Simulation summary

1. cubic Mo3Al (Pm-3n), substitutional Re impurity at the Al site (Re_Al), rich limits set by the pure elements or spontaneous vacancies, ignoring other compounds: PBEsol on r2SCAN geometries (remark: not checked against measurements) solution energy (Mo-rich, Re from bulk Re) 0.62 eV, solution energy (Al-rich, Re from bulk Re) 1.58 eV
2. hexagonal tantalum mononitride (TaN) (P-6m2), sulfur trapped by the tantalum vacancy, S next to 2 N, including the vacancy's formation, S taken from H2S with release of H2, removed Ta referred to the pure element: PBEsol on rescaled r2SCAN geometries (remark: not checked against measurements) solution energy (without zero-point energy) 6.04 eV, solution energy (with zero-point energy from r2SCAN) 5.96 eV
3. tetragonal moly disilicide (MoSi2) (I4/mmm), In diffusing by the vacancy mechanism, on Si's site, paired with a vacancy of Si: optB86b-vdW on r2SCAN geometries (remark: not checked against measurements; activation energies built on it missed their lab check) migration barrier (within the (001) plane) 0.77 eV, upper bound on the migration barrier (in all three dimensions) 1.52 eV, top of the highest hop in which the guest moves (above the lowest guest-vacancy pair) 0.38 eV
4. rearranged, initially bare monoclinic ZrO2(001) surface at an adsorbed HCl coverage of 11.2 nm⁻², 1.07 nm² cell: r2SCAN+rVV10 (remark: a rebuilt layer, which a real surface needn't reach) mean Bader charge before the modification (lifted surface O bonded to 2 H of the added atoms) -1.23 e, mean Bader charge after the modification (lifted surface O bonded to 2 H of the added atoms) -1.22 e, mean length of the intact back bonds to Zr before the modification (lifted surface O bonded to 2 H of the added atoms) 1.935 Å, mean length of the intact back bonds to Zr after the modification (lifted surface O bonded to 2 H of the added atoms) 2.290 Å
5. interstitial H near the Al2O3/As-terminated GaAs(001) interface, 2.4 Å into the GaAs from interface 2, the lower As-terminated (001) face of GaAs against Al2O3, bonded to 1 As at charge +1, bonded to 1 Ga at charge -1, Fermi level at the VBM of GaAs, against H2 molecules: r²SCAN (remark: one site in one model; its depth differs with its charge; not checked against measurements) formation energy (charge +1) 0.00 eV, formation energy (charge -1) 1.68 eV
6. V_O–F pair near the Al2O3/GaN(0001) heterointerface, 2.7 Å into the amorphous Al2O3 from interface 1, the Ga face, (0001), of GaN against Al2O3: HSE (remark: one site in one model) net spin moment (charge state +1) 0.00 μB, length of the F atom's shortest bond, to Al (charge state +1) 1.760 Å, intrinsic atomic orbital (IAO) charge of the F atom (charge state +1) -0.48 e
7. gas-phase dissociative ionization e⁻ + Zr(NMe2)2(OH)2 → Zr(NMe2)(OH)2 + NMe2⁺ (rearranged) + 2 e⁻: ωB97M-V//ωB97X-D3(BJ) (remark: not checked against measurements) thermochemical threshold energy at 0 K 9.42 eV
8. AlH(CH3)2* dissociation to Al(CH3)2* and H* on the Al/Rh-terminated RhAl(110) surface at a preadsorbed CH3 coverage of 7.9 nm⁻², 1.01 nm² cell: optB88-vdW//rev-vdW-DF2 (remark: the same calculation in rev-vdW-DF2 missed its lab check on clean surfaces' barriers; the surface itself rearranges; the layer rearranges into a higher form than its reference, and a lower one may exist) activation barrier from the adsorbed reactant 0.28 eV, reverse activation barrier from the separately adsorbed products 0.35 eV
9. a shorted capacitor of wurtzite Al0.67Sc0.33N (0001) on Ti-ended TiN(111) and under W(110), 8 cation planes thick, ordered alloy with zigzag chains of the rarer cation, rock-salt TiN and bcc W strained to fit the film, abrupt single-domain model, polarized toward the top interface, planes counted from the interface that the polarization points away from: r2SCAN+rVV10 (remark: not checked against measurements; the bottom electrode is strained by up to 5.6%) out-of-plane polar cation-anion offset in cation plane 1 0.63 Å, out-of-plane polar cation-anion offset in cation plane 2 0.52 Å, out-of-plane polar cation-anion offset in cation plane 3 0.53 Å, out-of-plane polar cation-anion offset in cation plane 4 0.54 Å, out-of-plane polar cation-anion offset in cation plane 5 0.53 Å, out-of-plane polar cation-anion offset in cation plane 6 0.53 Å
10. HF-induced splitting of Al(OH)F(H2O)-OAl(OH)2(H2O) (Al2O3 model cluster) at its Al–O bond with H3O⁺ as co-reactant under aqueous conditions, 3 further explicit waters, etchant at 1 mol/L, its parts already together, a path on which the metal first binds the new group: ωB97M-V/SMD//B3LYP-D4 (remark: this method missed its lab check; the metal has fewer neighbors than in many solids, so may react far more easily than its film; the metal may hold too few waters; ωB97M-V's barriers on metals are below measured ones; forms with a further bridge, which can be much lower, were left out) Gibbs energy barrier at 25 °C (largest rise from the reactants or any minimum reached first) 37.3 kJ/mol, log10 of the Eyring rate per bond in s⁻¹ (25 °C, 1 mol/L of preassociated etchant) 6.3
11. I adatom on Ru(0001) precovered with 2.9 PF3 per nm², 1.02 nm² cell: optB88-vdW//rev-vdW-DF2 (remark: the same calculation in rev-vdW-DF2 missed its lab check on clean surfaces) adsorption energy (negative if bound) -3.62 eV, change in adsorption energy from the clean surface (positive if weaker) -0.01 eV
12. Pd_4 cluster adsorbed on a freestanding MoS2 monolayer with a top-side S vacancy concentration of 1/16, lowest form found, unreacted with the surface: rev-vdW-DF2 (remark: the same calculation in r2SCAN+rVV10 missed its lab check; the flat form isn't level) energy per atom relative to the bulk metal 0.99 eV, binding energy per atom against free atoms (positive if bound) 3.03 eV